At the r2SCAN+U level, Li2PuF8 (space group I4/mmm) shows a magnetic moment per atom of 0.2 Bohr magnetons per atom.